Simulation summary

reaction Mo(CH2CHCH2)Cp(CO)2* → Mo(cyclo[CCHCHCHCH])(CH2CHCH2)(CO)2* + H* on Mo(110) precovered with 11.4 H per nm², 1.75 nm² cell | harmonic transition-state theory on rev-vdW-DF2 (remark: this method missed its lab check on clean surfaces' barriers; an adsorbed state may be short-lived; may be too fast, as any rise to the separated fragments isn't counted) | log10 of the forward rate constant in s⁻¹ at 200 °C: -4.8 | log10 of the forward rate constant in s⁻¹ at 300 °C: -1.7 | log10 of the forward rate constant in s⁻¹ at 400 °C: 0.4
reaction cyclo[C(CH(CH3)2)CHCH2C(CH3)CHCH]* → cymene* + H* on Ru(10-11), cymene: p-cymene | harmonic transition-state theory on rev-vdW-DF2 (remark: this method missed its lab check on barriers; the saddle is mainly another motion than the bond's breaking) | log10 of the forward rate constant in s⁻¹ at 200 °C: 8.9 | log10 of the forward rate constant in s⁻¹ at 300 °C: 9.6 | log10 of the forward rate constant in s⁻¹ at 400 °C: 10.1 | log10 of the reverse rate constant in s⁻¹ at 300 °C, per site at unit coverages: 1.4
the reaction Rh(cod)(Cp)* + O* → Rh(cyclo[CH2CH2CHCHCH2CHCHCH])(Cp)* + OH* on Rh(211), cod: 1,5-cyclooctadiene | harmonic transition-state theory on RPBE//rev-vdW-DF2 | base-10 logarithm of the per-site forward rate constant in s⁻¹ at 200 °C and unit coverages: 0.0 | base-10 logarithm of the per-site forward rate constant in s⁻¹ at 300 °C and unit coverages: 2.3 | base-10 logarithm of the per-site forward rate constant in s⁻¹ at 400 °C and unit coverages: 3.9 | log10 of the reverse rate constant in s⁻¹ at 300 °C, per site at unit coverages: -11.3